- Pca2₁ Hf$_{0.5}$Zr$_{0.5}$O$_2$ with 12.5% Sc on cation sites, compensated by vacancies on 3.12% of O sites, (001)-oriented film, ε = -2% (biaxial), one Hf$_{14}$Zr$_{14}$Sc$_4$O$_{62}$ special quasirandom structure, monodomain, x1 along the long cell axis, x3 along P referenced to fluorite: DFT (LDA) (remark: not checked against measurements; the polar phase is strongly distorted; functionals disagree widely) piezoelectric constant e33 0.76 C/m²
- tetragonal (P42/nmc) phase of HfO$_2$ doped with Yb on 18.8% of cation sites, with 4.69% of the O sites vacant for charge compensation, zero pressure, one Hf$_{26}$Yb$_6$O$_{61}$ SQS: r²SCAN+rVV10 (remark: not checked against measurements; the tetragonal cell is distorted, and is tetragonal only on average; nearer to cubic than to tetragonal) mean optical permittivity 4.59
- gaseous IrOCl4, name: tetrachlorooxoiridium: binary-encounter-Bethe (BEB) theory on Hartree-Fock orbitals with an ωB97M-V threshold (remark: not checked against measurements; its ionization threshold is unsure; Hartree-Fock's electronic state may differ from DFT's) electron-impact ionization rate coefficient (Maxwellian electrons, kT = 2 eV) 2.8e-16 m³/s, electron-impact ionization rate coefficient (Maxwellian electrons, kT = 3 eV) 2.7e-15 m³/s, electron-impact ionization rate coefficient (Maxwellian electrons, kT = 5 eV) 2e-14 m³/s, electron-impact ionization rate coefficient (Maxwellian electrons, kT = 10 eV) 1.1e-13 m³/s
- IrAl in Pm-3m, free-standing 0.64 nm thick (110) film, 3 atomic layers, with 7.9 F atoms/nm² adsorbed in an ordered layer on the top face: DFT-r2SCAN (remark: not checked against measurements) adsorption energy per F atom (against ½ F2, negative if bound, without zero-point energy) -3.57 eV
- 2-atom Cu nanocluster on the (100) face of Si$_{0.5}$Ge$_{0.5}$ (2×1 reconstruction, each dimer atom bearing one hydrogen atom), lowest-energy structure found, unreacted with the surface: r²SCAN+rVV10 (remark: this method missed its lab check; an atom lies within the surface; includes the cost of raising sunken adatoms to the surface; rests on an intact structure that is metastable against reacting with the surface) binding energy per atom against isolated adatoms (positive if bound) 0.40 eV, energy to detach one atom as an isolated adatom 0.79 eV
- amorphous Al$_2$O$_3$ with 7.2 OH/nm², reaction [C6H4N3]* + MoCl5 → Cl* + [C6H4N3]MoCl4 at a full inhibitor layer of benzotriazole (bound by benzotriazole + OH* → C6H4N3* + H2O; 3.6 per nm²), 1.11 nm² periodic slab, gas held at 10 Pa: transition-state theory on optB88-vdW//r²SCAN+rVV10 (remark: not checked against measurements; from a constrained structure, not a true saddle; one patch of a glass that a learned potential made; the slab has a lower form; with estimated vibrations) Arrhenius activation energy of the reaction from the adsorbed state (400 °C) 2.28 eV, log10 of the rate constant of the reaction from the adsorbed state in s⁻¹ (400 °C) -6.7, log10 of the reaction probability per collision (400 °C) -18.0
- neutral Be atom interacting with a neutral Co atom in vacuum, lowest state found, E(AB) − E(A) − E(B): scalar-relativistic PBE0 (remark: not checked against measurements) interaction energy (0.8 Å apart) 42.78 eV, interaction energy (0.9 Å apart) 25.34 eV, interaction energy (1 Å apart) 15.74 eV, interaction energy (1.1 Å apart) 9.374 eV, interaction energy (1.2 Å apart) 5.504 eV, interaction energy (1.3 Å apart) 3.086 eV
- (2×1) Ge(100) with one hydrogen atom chemisorbed on each atom of the surface dimers, etch step (*Ge)2(*GeH)GeH + H2O(g) + H2O(g) → (*Ge)2(*GeH)Ge(OH) + H2(g) + H2O(g) (H2O replacing H, with a second H2O as the proton's relay), computational cell spanning 1.28 nm² in the surface plane: transition-state theory on r²SCAN+rVV10 (remark: this method missed its lab check on barriers) log10 of the rate constant of crossing the barrier in s⁻¹ (from the adsorbed state, 25 °C) -14.8, log10 of the rate constant of crossing the barrier in s⁻¹ (from the adsorbed state, 250 °C) -4.2, log10 of the rate constant of crossing the barrier in s⁻¹ (from the adsorbed state, 600 °C) 1.3
- the gas-phase dissociative ionization e⁻ + TiCp2Cl → TiCpCl⁺ + Cp + 2 e⁻: PBE0-D3(BJ)//ωB97X-D3(BJ) (remark: not checked against measurements) thermochemical threshold energy at 0 K 10.31 eV
- CaF2 in Fm-3m, Al on Ca's site, with the pure elements as reservoirs: r²SCAN with HSE06 band edges (remark: not checked against measurements) formation energy with Fermi level in mid gap 2.21 eV, most stable charge with Fermi level in mid gap 1 e
- *SiH$_3$F → *SiH$_2$F + *H on CoSi$_2$(111) (Si-terminated): harmonic transition-state theory on RPBE//rev-vdW-DF2 log10 of the forward rate constant in s⁻¹ (200 °C) 5.9, log10 of the forward rate constant in s⁻¹ (300 °C) 6.9, log10 of the forward rate constant in s⁻¹ (400 °C) 7.5, log10 of the backward rate constant in s⁻¹ (300 °C, per site at unit coverages) 1.0, log10 of the reaction probability per collision from the gas (300 °C) -8.9
- gaseous Cr(CO)4: ωB97M-V//PBE0-D3(BJ) energy of the quintet relative to the singlet 30.6 kJ/mol
- a-InGaO (In:Ga = 1:5), O atom (bonded to 3 Ga; 2.87 Å from the defect) at an O vacancy (charge 0; the missing O was bonded to 1 In and 3 Ga; nearest metals Ga at 1.3 Å, In at 2.2 Å, Ga at 2.4 Å, Ga at 3.0 Å and In at 3.5 Å): DFT-r2SCAN (remark: not checked against measurements; a learned potential made the glass; with the core hole its sign may differ) initial-state O 1s binding-energy shift (relative to its element's mean in the defect-free film) 0.41 eV, initial-state O 1s binding-energy shift (relative to the same atom without the defect) 0.30 eV
- Ru(acac)2(CO)2 adsorbed on Ru(0001) precovered with 12.6 Si per nm², 1.59 nm² cell, acac: acetylacetonate: rev-vdW-DF2 (remark: the surface itself rearranges; an adsorbed state may be short-lived; the layer has a lower arrangement that the search missed; the search may have missed a lower arrangement of the layer) longest C-C bond length within the adsorbate 1.51 Å, longest Ru-O bond length within the adsorbate 2.07 Å, longest C-O bond length within the adsorbate 1.28 Å, longest Ru-C bond length within the adsorbate 1.87 Å
- pristine C54 TiSi$_2$(001), surface Ti atom (bonded to 7 Si, and to O of the adsorbate; level with the adsorbate-free surface's top heavy atom; one of 2 alike) beside reacted H2O2 (split into OH (on Ti) and OH (on Si and Ti)), adsorbed at an areal density of 0.64/nm²: r²SCAN ΔSCF on r²SCAN+rVV10 geometries (remark: its lab check passed, but had no case like this; the thin slab distorts; the surface is metastable, as it has a lower form; its calibration, in a metal, may not carry over; other products may be lower) core-level Ti 2p3/2 binding energy (from the Fermi level, calibrated to one measured line) 454.05 eV
- Cu$_2$O(100) surface bearing 5.6 bridging OH groups per nm², representing the native oxide of copper, reaction [C2H3O2]* + Ru(tmm)(CO)3 → [C2H3O2]Ru(tmm)(CO)2* + CO (Ru(tmm)(CO)3 = tricarbonyl(trimethylenemethane)ruthenium) at a full inhibitor layer of acetic acid (bound by AcOH + OH* → C2H3O2* + H2O; 5.6 per nm²), cell footprint 1.43 nm²: optB88-vdW//r²SCAN+rVV10 (remark: not checked against measurements) reaction energy (from the separated reactants to the adsorbed products) 0.63 eV
- additional potassium atom in the amorphous Al$_3$O$_3$N matrix, q = +1 e, Fermi level in mid-gap, arithmetic mean over the global-minimum sites of the cells: DFT-r2SCAN (remark: not checked against measurements; a learned potential made the glass; the glass settled further in some cells) solution energy (against bulk K) -0.03 eV, solution energy (against a free K atom) -0.88 eV
- surface reaction HI(ads) → H(ads) + I(ads) on hexagonal MoSi$_2$(10-11) with Si termination: harmonic transition-state theory on RPBE//rev-vdW-DF2 (remark: the surface itself rearranges) log10 of the backward rate constant in s⁻¹ (300 °C, per site at unit coverages) 0.4
- β-ZrF$_4$(100) with one extra ZrF$_4$ unit, added Zr atom (originally bonded to 6 F), simulation cell with a 1.54 nm² cross-section parallel to the surface: r²SCAN+rVV10 Bader charge of the Zr atom 2.86 e, length of the Zr atom's shortest bond to the surface 2.09 Å
- 8-formula-unit BaTiO$_3$ perovskite supercell with 1 Zr substituted for Ti, R3m phase, no external stress, a ≤ b ≤ c in pseudocubic notation: r²SCAN+rVV10 (remark: not checked against measurements; the cell is polar, so this may be a frozen ferroelectric's response; includes local shifts around the defects) ionic polarization from formal charges 21.4 μC/cm²
- δ′-Al$_3$Li: DFT-PBEsol (remark: not checked against measurements) product ρλ of resistivity and mean free path (constant mean free path) 7.97 ×10⁻¹⁶ Ω m²
- reaction CO* → C* + O* on Al-terminated θ-CuAl2(001): harmonic transition-state theory on r²SCAN+rVV10//rev-vdW-DF2 (remark: the same calculation in rev-vdW-DF2 missed its lab check on barriers) log10 of the forward rate constant in s⁻¹ (200 °C) 11.7, log10 of the forward rate constant in s⁻¹ (300 °C) 12.0, log10 of the forward rate constant in s⁻¹ (400 °C) 12.2, log10 of the backward rate constant in s⁻¹ (300 °C, per site at unit coverages) -8.1, log10 of the reaction probability per collision from the gas (300 °C) 0.0
- aqueous-phase [Ge(C$_2$H$_4$NO$_2$)(OH)$_3$], trigonal bipyramidal, singlet, ligand bound by 1 O on N and 1 carbonyl O, protonated at amide N; ligand, in any protonation state: acetohydroxamate: ωB97M-V/SMD//B3LYP-D4 with 12 explicit outer waters total intrinsic atomic orbital charge on the outer waters 0.08 e
- single Cl-for-Ni substitution 3.3 Å under the mixed Ni–Si termination of NiSi(010), indexed with b < a < c: r²SCAN+rVV10 on rescaled rev-vdW-DF2 geometries (remark: the same calculation in rev-vdW-DF2 missed its lab check on pure metals; metastable, as a structure with a displaced host atom lies lower) substitution energy (Cl taken from gaseous HCl minus ½ H2, Ni returned to ferromagnetic solid Ni) 5.26 eV, segregation energy (from the like site 5.0 Å deep, negative if this site is favored) -0.33 eV